orthorhombic Ru2PtAl3 in Cmmm, no. 65 (at 1.5 GPa) was studied in DFT (LDA), where its D(E) averaged from about 0.2 eV below to about 0.2 eV above E_F equals 0.272 states/eV per atom.
trigonal BeCd2Te3 in P3m1, no. 156 (+1.2% (0001) biaxial strain) was studied in DFT-r2SCAN, where its E(ε) − E(0) equals 2.064 meV atom⁻¹ and its mean in-plane normal stress in the tension-positive convention equals 0.874 GPa.
monoclinic Nb6Mo in C2/m, no. 12 was studied in DFT-PBEsol, where its average volume per atom equals 17.1 A^3/atom.
Within DFT-PBEsol, cubic PdAuIn2 in Fm-3m, no. 225 (in the unit cell of PdNiIn2) (remark: without LO-TO splitting) is found to have a highest optical phonon frequency at Γ of 168 cm-1.
Within PET-OMat-S (machine-learned potential), rhombohedral SrIrZn2 in R3m, no. 160 (remark: without LO-TO splitting) is found to have a highest optical phonon frequency at Γ of 215 cm-1.
CsLiHfF6 in P312 was studied in DFT-PBEsol, where its electron effective mass equals 0.58 m_0.
Within DFT-PBEsol, ferroelectric LiTaO3 (-1.5% strain applied along the [0001] axis) is found to have a min. optical phonon freq. at Γ (imag. as negative) of 137.6 cm-1, a lattice thermal conductivity at room temperature, averaged over x, y and z of 6.278 W m⁻¹ K⁻¹, a κ_lat ⊥ c at room temperature of 5.567 W m⁻¹ K⁻¹ and an orientation-averaged phonon thermal conductivity at room temperature for isotopically pure material of 6.291 W m⁻¹ K⁻¹. When unstrained LiTaO3 (R3c) is measured, the thermal conductivity is 4.4 W/(m K) (298 K) and the thermal conductivity is 4.2 W/(m K) (single crystal).
Within PET-OMat-S (machine-learned potential), cubic TiCuPtAl in F-43m, no. 216 is found to have a Hill-averaged shear modulus G_H of 38.54 GPa, a VRH Young's modulus of 107.0 GPa, an elastic modulus C11 of 248.2 GPa, an elastic modulus C12 of 78.52 GPa, an elastic modulus C13 of 153.5 GPa and an elastic modulus C33 of 174.3 GPa.
Within DFT-HSE06, MgYCu2 in P63/mmc is found to have a D(E) averaged from about 0.2 eV below to about 0.2 eV above E_F of 0.565 states/eV per atom.
Within PET-OMAD-S (machine-learned potential), Pt2CuAu in I4/mmm is found to have a Hill-averaged shear modulus G_H of 46.95 GPa, a VRH Young's modulus of 131.3 GPa, an elastic modulus C11 of 253.0 GPa, an elastic modulus C12 of 218.0 GPa, an elastic modulus C13 of 185.6 GPa and an elastic modulus C33 of 262.7 GPa.
Within HSE12, tetragonal Y3ZnCu2 in P4/mmm, no. 123 is found to have a theoretical E_gap of 0.00 eV.
Within AM05, tetragonal Fe2Co in I4/mmm, no. 139 (at 4 GPa) is found to have a magnetization M of 2.29 Bohr magnetons per atom.